Cu3Au-type Ni₃In by HSE -> average DOS within approximately ±0.2 eV of the Fermi level 0.293 states/eV per atom, spin polarization near the Fermi level 1.05 %
SrIn₈ (I4/mmm, no. 139), (100) surface plane, 9.8 Å slab by GGA-PBEsol (remark: doubtful: the cells may differ in a second way, such as a distortion that only some of them made, so their differences needn't come from the stated change) -> specific surface energy 0.43 J/m2
Fe3Co2Ni (P3m1) by HSE (remark: not the ground state) -> largest atomic spin magnetic moment 3.102 μ_B
ordered Al₀.₂₅In₀.₇₅O (Amm2, no. 38) by GGA-PBEsol -> polycrystalline shear wave velocity 2.171 km/s, Debye temperature from elastic constants 285.2 K
Ga5AlN5As (Cm), P substituting for N (site 3 of 5), 1 in 15 by r²SCAN -> a-axis lattice constant 12.38 Å, unit-cell edge length b 3.344 Å, c lattice constant 7.992 Å, average bond length at the dopant site (4 nearest neighbors) 2.243 Å, volume change per atom 3.555 %
Zr2PdNi3In2 (P-4m2), neutral Zr-on-In antisite, 32-atom cell, from the pure elements by optB88-vdW (remark: doubtful: it includes the strain energy of another functional's geometry) -> defect formation energy 0.16 eV
SrEuMg₂Bi₄ (Cmcm, no. 63) by GGA-PBEsol -> B_0 36 GPa
MgHf2Ir3 (P4/mmm), (101) surface, 12.0 Å film by r²SCAN -> calculated band-gap energy 0.00 eV
Sr₃In₈Sn₃ (C2/m, no. 12), neutral tin vacancy (VSn) (10-fold site), pure-element reservoirs, 28-atom supercell by rev-vdW-DF2 (remark: doubtful: it includes the strain energy of another functional's geometry) -> defect formation energy -0.08 eV
AgCuGa (P6̄m2, no. 187), neutral silver on the copper site (AgCu), 36-atom supercell by r²SCAN -> average nearest-neighbor outward relaxation at the defect site 0.066 Å, largest atomic shift in the host crystal 0.098 Å
NbCo2Ga (Fm-3m) by PBEsol+DMFT -> max. long-lived d moment (PM state) 0.581 μ_B, largest instantaneous d-shell moment m_inst 1.697 μ_B
Ba₂SrInGaSn₂ (P1, no. 1) by MACE-MPA-0 (machine-learned potential) -> volume 35.5 Å³/atom
Cr₁₂Pd₃Rh (Fm3̄, no. 202) by revTPSS (remark: doubtful: it includes the strain energy of another functional's geometry) -> formation enthalpy 0.23 eV per atom
Ti₂TaRu₄Al (R3m, no. 160), niobium-on-tantalum substitution (NbTa), on 1 of 4 sublattice sites by HSE -> average DOS within approximately ±0.4 eV of the Fermi level 0.056 states/eV per atom
ScZr₂Bi (Cmcm, no. 63), (010) surface plane, 10.4 Å slab by r²SCAN -> average nearest-neighbor distance 3.051 Å, slab thickness d between the centres of the outermost atoms 7.304 Å, shortest interatomic distance d_min 3.051 Å
Ca₂LaAl₉ (C2/m, no. 12), neutral lanthanum interstitial (Laᵢ), 36-atom supercell by optB88-vdW -> average DOS within approximately ±0.4 eV of the Fermi level 0.440 states/eV per atom
Cr₂AsPS₈ (Cm, no. 8) by r2SCAN+rVV10 -> average distance from P to its 4 nearest neighbors 2.060 Å, average distance from As to its 4 nearest neighbors 2.180 Å
Ta₂W₂Mo (R3̄m, no. 166), vanadium-on-tungsten substitution, on 1 of 14 sublattice sites by r²SCAN -> average DOS within approximately ±0.4 eV of the Fermi level 0.611 states/eV per atom
Cu₇BiO₁₂ (Im3̄, no. 204), neutral carbon interstitial defect (Cᵢ), 40-atom supercell by r²SCAN -> average DOS within approximately ±0.4 eV of the Fermi level 0.360 states/eV per atom
SbSeCl (C2/m, no. 12), 2D slab, 1 monolayer by r2SCAN+D3(BJ) -> EA 4.77 eV
Rb₂CaZn₂S₄ (C2/m, no. 12) by SevenNet-0 (machine-learned potential) -> G_H 14.10 GPa, modulus of elasticity (Hill average) 36.11 GPa, highest Γ-point phonon frequency of the simulation cell 282.7 cm-1, Poisson's ratio (Voigt–Reuss–Hill average) 0.281, longitudinal sound velocity v_l (polycrystalline) 3.716 km/s, polycrystalline shear wave velocity 2.051 km/s
ZrCoZn (P6̄2m, no. 189), (101̄0) surface plane, 5.9 Å slab by rVV10 (remark: doubtful: it includes the strain energy of another functional's geometry) -> specific surface energy 2.11 J/m2
AuAg₄In (Cmmm, no. 65) by BEEF-vdW -> average DOS within approximately ±0.2 eV of the Fermi level 0.285 states/eV per atom
anti-ThCr2Si2-type La₂BiO₂, rhodium-on-bismuth substitution (RhBi), on 1 of 5 sublattice sites by r²SCAN -> a-axis lattice constant 4.090 Å, c lattice constant 14.21 Å, average bond length at the dopant site (20 nearest neighbors) 4.036 Å, volume change per atom 0.476 %
Ta₃W₁₃ (Amm2, no. 38), neutral carbon interstitial defect (Cᵢ), 32-atom supercell by r²SCAN -> average DOS within approximately ±0.4 eV of the Fermi level 0.379 states/eV per atom
NaRuBi₂O₆ (R3, no. 146) by optB88-vdW -> average DOS within approximately ±0.4 eV of the Fermi level 0.512 states/eV per atom
Ca3Pt2Rh2Ge4 (Immm), neutral Ca vacancy (12-fold site), 33-atom cell, from the pure elements by PET-OMat-S (machine-learned potential) -> defect formation energy 3.12 eV
C15 Mg₂Th, neutral boron interstitial defect (Bᵢ), Mg-rich limit, 24-atom supercell by GGA-PBEsol -> defect formation energy 1.16 eV
Ca2AuCuP2 (P-6m2) by DFT-LDA (remark: doubtful: the average over energy may be far from the value at the Fermi level itself, and can even change the other way) -> average DOS within approximately ±0.4 eV of the Fermi level 0.239 states/eV per atom
aluminium (R3̄m, no. 166), (112̄0) surface plane, 11.4 Å slab by SCAN+rVV10 (remark: doubtful) -> average DOS within approximately ±0.2 eV of the Fermi level 0.378 states/eV per atom
strontium metasilicate (Pm3̄m, no. 221), iridium-on-silicon substitution (IrSi), 25% Ir-doped by GGA-PBEsol -> net spin magnetisation per cell 1 μ_B, largest atomic spin magnetic moment 0.421 μ_B
CoPt2Ni (R-3m), (11-20) surface, 4.0 Å film by r²SCAN -> average DOS within approximately ±0.2 eV of the Fermi level 0.865 states/eV per atom, spin polarization near the Fermi level -53.88 %, largest atomic spin magnetic moment 2.177 μ_B